Calculated properties

Pt4Ni3Cu9 (Amm2); AM05; N(E) within ~0.4 eV of EF 0.966 states/eV per atom; spin polarization P close to the Fermi level -19.62 %; largest atomic spin magnetic moment 0.457 μ_B